HSE gives Fe2Ba3Ge4O14 (#5) a calculated minimum vertical gap between the valence and conduction bands of 3.79 eV.

HSE gives HfCl2F2 (#13) a calculated minimum vertical gap between the valence and conduction bands of 5.99 eV, a calculated E_g^SOC of 5.97 eV and a calculated minimum direct band gap with spin-orbit coupling of 5.97 eV.

HSE predicts that LiNbO3-type lithium metatantalate has a calculated minimum vertical gap between the valence and conduction bands of 5.45 eV, a calculated E_g^SOC of 5.31 eV and a calculated minimum direct band gap with spin-orbit coupling of 5.33 eV. Experiment gives it a smallest direct gap of 4.9 eV (298 K) and a band gap of 4.7 eV.

HSE predicts that Hg2NaCsF8 (#2) has a calculated minimum vertical gap between the valence and conduction bands of 2.37 eV and a calculated E_g^SOC of 2.23 eV.

HSE predicts that pyrochlore Os2Hg2O7 has a calculated minimum vertical gap between the valence and conduction bands of 0.90 eV.

HSE predicts that U2NiRbS4 (#63) has a calculated minimum vertical gap between the valence and conduction bands of 0.64 eV.

HSE predicts that Ga2Ca3As4 (#58) has a calculated minimum vertical gap between the valence and conduction bands of 0.84 eV and a calculated E_g^SOC of 0.77 eV.

HSE predicts that Ir3Sc12Br16 (#2) has a calculated minimum vertical gap between the valence and conduction bands of 0.21 eV.

HSE predicts that C2H8I3NSn (#33) has a calculated minimum vertical gap between the valence and conduction bands of 3.25 eV, a calculated E_g^SOC of 3.16 eV and a calculated minimum direct band gap with spin-orbit coupling of 3.16 eV.

HSE predicts that HfAg2Te3 (#11) has a calculated minimum vertical gap between the valence and conduction bands of 0.71 eV, a calculated E_g^SOC of 0.69 eV and a calculated minimum direct band gap with spin-orbit coupling of 0.71 eV.

HSE gives TiMn2Se4 (#8) a calculated minimum vertical gap between the valence and conduction bands of 0.53 eV.

r²SCAN+rVV10 predicts that C25H31O2Rh (#1) has a calculated minimum vertical gap between the valence and conduction bands of 2.32 eV.

r²SCAN gives 4H-Ge (P63/mmc) a calculated minimum vertical gap between the valence and conduction bands of 0.27 eV.

HSE predicts that Ni3PaB4O12 (#5) has a calculated minimum vertical gap between the valence and conduction bands of 0.63 eV.

HSE predicts that C5H8O3S2 (P21/c) has a calculated minimum vertical gap between the valence and conduction bands of 4.12 eV and a calculated E_g^SOC of 4.07 eV.

HSE predicts that Cs2VBr4Cl2 (Fmmm) has a calculated minimum vertical gap between the valence and conduction bands of 1.75 eV.

HSE predicts that K2AgAl3F12 (R-3m) has a calculated minimum vertical gap between the valence and conduction bands of 5.73 eV, a calculated E_g^SOC of 5.59 eV and a calculated minimum direct band gap with spin-orbit coupling of 5.61 eV.

HSE predicts that Li3Ho3ZrS8 (R-3m) (remark: 4f levels left out) has a calculated minimum vertical gap between the valence and conduction bands of 2.49 eV.

HSE gives Yb2RuOsO6 (C2/m) a calculated minimum vertical gap between the valence and conduction bands of 0.51 eV.

HSE gives ScAsTe (Pnma) a calculated minimum vertical gap between the valence and conduction bands of 0.57 eV, a calculated E_g^SOC of 0.47 eV and a calculated minimum direct band gap with spin-orbit coupling of 0.54 eV.

HSE gives Ba2SrSi6O12N2 (P-3) a calculated minimum vertical gap between the valence and conduction bands of 6.54 eV and a calculated E_g^SOC of 6.34 eV.

HSE gives In2O3 (C2/m) a calculated minimum vertical gap between the valence and conduction bands of 2.59 eV and a calculated E_g^SOC of 2.52 eV. Experiment gives In2O3 (Ia-3) a band gap of 2.6 eV. Experiment gives In2O3 (cubic, Ia-3) a band gap of 2.6 eV (indirect, forbidden).

HSE predicts that BaSn2F6 (C2/c) has a calculated minimum vertical gap between the valence and conduction bands of 4.30 eV, a calculated E_g^SOC of 4.29 eV and a calculated minimum direct band gap with spin-orbit coupling of 4.29 eV.

HSE predicts that CsPbDyI6 (P312) (remark: 4f levels left out) has a calculated minimum vertical gap between the valence and conduction bands of 4.00 eV.